Calculated properties

Crystal, Symmetry, Functional, Formation enthalpy [eV atom⁻¹]
C₅W₆, No. 12, GGA-PBEsol, 0.05